We ran r2SCAN meta-GGA on tetragonal Al2VZn in P4/mmm, no. 123 (remark: metallic, and in good metals electrons carry most of the heat) and found that its Pugh ratio (K/G) is 1.27, its P-wave velocity VP is 6.75 km/s, its vt is 4.18 km/s, its Debye velocity is 4.61 km/s, its θ_Debye is 563 K and its glass limit of κ_lat is 1.4 W/m-K.
When Y2Zn6In in P-3m1 is calculated with r2SCAN meta-GGA (remark: metallic, and in good metals electrons carry most of the heat), the Pugh ratio (K/G) is 4.14, the P-wave velocity VP is 3.93 km/s, the vt is 1.68 km/s, the Debye velocity is 1.90 km/s, the θ_Debye is 214 K and the glass limit of κ_lat is 0.58 W/m-K.
When monoclinic HfO6Ti2 in C2/m, no. 12 is calculated with r2SCAN meta-GGA, the Pugh ratio (K/G) is 2.24, the P-wave velocity VP is 6.83 km/s, the vt is 3.61 km/s, the Debye velocity is 4.04 km/s, the θ_Debye is 533 K and the glass limit of κ_lat is 1.5 W/m-K.
We ran r2SCAN meta-GGA on SrLa3Ru in Pm-3m (remark: metallic, and in good metals electrons carry most of the heat) and found that its Pugh ratio (K/G) is 2.37, its P-wave velocity VP is 3.26 km/s, its vt is 1.69 km/s, its Debye velocity is 1.90 km/s, its θ_Debye is 169 K and its glass limit of κ_lat is 0.33 W/m-K.
We ran r2SCAN meta-GGA on monoclinic scandium tungstate (Sc2W3O12) in P2/c, no. 13 and found that its Pugh ratio (K/G) is 2.45, its P-wave velocity VP is 5.49 km/s, its vt is 2.82 km/s, its Debye velocity is 3.16 km/s, its θ_Debye is 411 K and its glass limit of κ_lat is 1.2 W/m-K.
When monoclinic Cu2In3La3 in C2/m, no. 12 is calculated with r2SCAN meta-GGA (remark: metallic, and in good metals electrons carry most of the heat), the Pugh ratio (K/G) is 2.60, the P-wave velocity VP is 3.37 km/s, the vt is 1.70 km/s, the Debye velocity is 1.91 km/s, the θ_Debye is 192 K and the glass limit of κ_lat is 0.43 W/m-K.
We ran r2SCAN meta-GGA on orthorhombic PtRh5Zn6 in Cmmm, no. 65 (remark: metallic, and in good metals electrons carry most of the heat) and found that its Pugh ratio (K/G) is 2.35, its P-wave velocity VP is 5.20 km/s, its vt is 2.71 km/s, its Debye velocity is 3.03 km/s, its θ_Debye is 380 K and its glass limit of κ_lat is 1.0 W/m-K.
When tetragonal HfN2OTi in I4mm, no. 107 is calculated with r2SCAN meta-GGA, the Pugh ratio (K/G) is 3.73, the P-wave velocity VP is 6.34 km/s, the vt is 2.82 km/s, the Debye velocity is 3.18 km/s, the θ_Debye is 378 K and the glass limit of κ_lat is 1.1 W/m-K.